{"formula": "zircon-type ScAsO4", "sg": "I41/amd", "xc": "PET-MAD-S 1.6 (machine-learned potential)", "elastic constant C44 [GPa]": 84.21, "ν_VRH": 0.292, "isotropic aggregate V_P [km/s]": 7.589, "polycrystalline transverse sound velocity [km/s]": 4.111, "θ_D from the mean sound velocity [K]": 603.8}